Crystal & Space group & System & Theory & Result \\
\hline
copper dialuminide & I4/mcm & Ag randomly substituted for Al, 18% of Al sites, equivalent to 11.9 per 100 total lattice sites & GGA-PBEsol & minimum Ag–Ag nearest-neighbor distance 2.74 Å; shortest Ag–Cu distance 2.58 Å; shortest Ag–Al distance 2.61 Å; minimum Cu–Cu nearest-neighbor distance 2.34 Å; shortest Cu–Al distance 2.46 Å; minimum Al–Al nearest-neighbor distance 2.67 Å \\
tantalum & Im-3m & Ag randomly substituted for Ta, 6.0 defects per 100 lattice sites & GGA-PBEsol & minimum Ag–Ag nearest-neighbor distance 2.80 Å; shortest Ag–Ta distance 2.82 Å; minimum Ta–Ta nearest-neighbor distance 2.72 Å \\